pristine (100) surface of TiN, reaction Ru(EtCp)(NC4H4) → C11H12NRu* + H* (by C-H scission, on the surface's metal atoms; Ru(EtCp)(NC4H4) = (ethylcyclopentadienyl)(pyrrolyl)ruthenium), 1.16 nm² surface unit cell, gas-phase pressure of 10 Pa by transition-state theory on r2SCAN+rVV10 (remark: this method missed its lab check on sticking probabilities; a lower, reacted state exists; a structure isn't fully relaxed) => base-10 logarithm of the Arrhenius A factor for reaction from the adsorbed precursor state in s⁻¹ at 250 °C 13.4, log10[k(250 °C)/s⁻¹] for the adsorbed precursor state reacting 4.0
clean tungsten (110) surface, reaction [C3H5O]* + MoCl5 → Cl* + [C3H5O]MoCl4 at a full inhibitor layer of acetone (bound by acetone → C3H5O* + ½ H2; 4.7 per nm²), 1.48 nm² surface unit cell, gas-phase pressure of 10 Pa by transition-state theory on optB88-vdW//r2SCAN+rVV10 (remark: not checked against measurements; each molecule is taken to wait as the bound ion; with estimated vibrations) => Arrhenius activation energy for product desorption into the gas phase at 400 °C 1.63 eV, 400 °C desorption rate constant of the gaseous product, as log10(k/s⁻¹) 8.0
amorphous HfO2 with 6.7 OH per nm², reaction HfCl4 → HfCl3* + Cl* at a full inhibitor layer of FC6H4NH2 (bound by FC6H4NH2 + OH* → C6H5NF* + H2O; 3.3 per nm²), 1.19 nm² cell, gas at 10 Pa by transition-state theory on optB88-vdW//r2SCAN+rVV10 (remark: not checked against measurements; from a constrained structure, not a true saddle; one patch of a glass that a learned potential made; the top may be a constrained point on the way into the layer; the top of the way in, as none of the reaction's own was located; with estimated vibrations) => lg(r_net / s⁻¹) per site, competing pathways excluded, T = 150 °C -3.2, lg(r_net / s⁻¹) per site, competing pathways excluded, T = 250 °C -2.7, lg(r_net / s⁻¹) per site, competing pathways excluded, T = 350 °C -2.6
bare Ru(0001), reaction Ru(tmm)(CO)3 → C7H5O3Ru* + H* (by C-H scission; Ru(tmm)(CO)3 = tricarbonyl(trimethylenemethane)ruthenium) at a full inhibitor layer of butyl(dimethylamino)dimethylsilane (bound by SiMe2(nBu)(NMe2) → SiC8H20N* + ½ H2; 1.9 per nm²), 1.57 nm² cell, gas at 10 Pa by transition-state theory on r2SCAN+rVV10 (remark: not checked against measurements; a higher saddle may lie on the way; from a constrained structure, not a true saddle; the inhibitors move aside, over an unknown barrier; the rate leaves out the wait in a deeper state, so may be far too fast; the top may be a constrained point on the way into the layer; with estimated vibrations) => base-10 logarithm of the Arrhenius A factor for reaction from the adsorbed precursor state in s⁻¹ at 250 °C 12.1, log10[k(250 °C)/s⁻¹] for the adsorbed precursor state reacting 9.4